Cu2In2O5 (No. 194) | DFT (PBE) | density 6.154 g/cm³ | mean distance to the nearest neighbour 2.031 Å | lattice constant a 3.499 Å | lattice constant c 22.23 Å | mean distance from the Cu site to its 4 nearest neighbours 2.036 Å
MnO2 (I41/amd) | DFT (PBE) (remark: not the ground state; doubtful) | density of states within about 0.2 eV of the Fermi level 0.150 states/eV per atom | spin polarisation near the Fermi level 99.12 %